Computed values

With HSE06//r²SCAN+rVV10, we obtain for reconstructed α-cristobalite SiO<sub>2</sub>(101) bearing NH<sub>2</sub>, after substitution of 2.5 NH<sub>2</sub>/nm² by F (surface area of 1.63 nm² per cell) (remark: the surface is metastable, as it has a lower form) a shift of the vacuum level from the unmodified surface (against the potential deep in the slab) of 1.28 eV.
Calculations on Cl-substituted hexagonal La<sub>2</sub>O<sub>3</sub>(0001), initially bare, with 7.5 O per nm² each swapped for 2 Cl (surface area of 1.20 nm² per cell) with HSE06//r²SCAN+rVV10 (remark: a rebuilt layer, which a real surface needn't reach) yield a shift of the vacuum level from the unmodified surface (against the potential deep in the slab) of 1.67 eV.
Calculations on pristine p(2×2)-reconstructed Si<sub>0.5</sub>Ge<sub>0.5</sub>(100) slab with tilted dimers after O adsorption at 0.8 per nm² (surface area of 1.23 nm² per cell) with rev-vdW-DF2//r²SCAN+rVV10 (remark: a rebuilt layer, which a real surface needn't reach; one random arrangement of the alloy; r2SCAN+rVV10 missed its lab check on level shifts) yield a shift of the vacuum level from the unmodified surface (against the potential deep in the slab) of 0.01 eV.
Calculations on 4H-SiC(000-1) with one H on each top C atom, after adsorbing 6.1 O per nm² (surface area of 0.98 nm² per cell) with rev-vdW-DF2//r²SCAN+rVV10 (remark: a rebuilt layer, which a real surface needn't reach; on the hexagonally stacked one of this polytype's two terraces; r2SCAN+rVV10 missed its lab check on level shifts; this coverage is unstable against its neighbours, or a lower structure was missed) yield a shift of the vacuum level from the unmodified surface (against the potential deep in the slab) of 0.20 eV.